| formula | symmetry | system | theory | result |
|---|---|---|---|---|
| hexagonal WVS4 | P-6m2 | - | vdW-DF-cx | mean density of states in a window of roughly ±0.4 eV centred on EF 0.322 states/eV per atom; electron spin polarization in an energy window around EF -15.23 %; largest atomic spin magnetic moment 0.645 μ_B |
| AlCu | R-3m | Zn substituting for Al, 1 in 16 | PBE | mean density of states in a window of roughly ±0.4 eV centred on EF 0.306 states/eV per atom |